MACE-MPA-0+D3(BJ) (machine-learned potential) gives InPSZn [R3m, #160] a bulk modulus B of 68 GPa.

r²SCAN predicts that Cl8SrY2 [P4/mmm, #123] has a bulk modulus B of 39 GPa.

PET-MAD-S 1.6 (machine-learned potential) predicts that NbRu3TiW [P4mm, #99] has a bulk modulus B of 198 GPa.

GGA-PBEsol gives Cu2In3Sn2 [C2/m] a bulk modulus B of 64 GPa.

PET-OMat-S (machine-learned potential) gives Sc4TiAsTe2 [P2/m] (remark: not the ground state) a bulk modulus B of 60 GPa.

GGA-PBEsol gives BiCa2IrO6 [R-3, #148] a bulk modulus B of 123 GPa.

PET-OMAD-S (machine-learned potential) gives BeCdGe2P4 [I-4] a bulk modulus B of 79 GPa.

r²SCAN predicts that CrMn2Pt [Fm-3m, #225] (lattice fixed to that of CrMn2Co) (remark: doubtful) has a bulk modulus B of 192 GPa.

HSEsol+SOC gives CaFS [C2/m, #12] a bulk modulus B of 53 GPa.

HSE predicts that Fe2NiPtSn4Ta4 [I-4, #82] has a bulk modulus B of 183 GPa.

rev-vdW-DF2 gives Ge2S3Se [Pm, #6] a bulk modulus B of 39 GPa.

GGA-PBEsol gives Au4Hg3 [Immm, #71] a bulk modulus B of 121 GPa.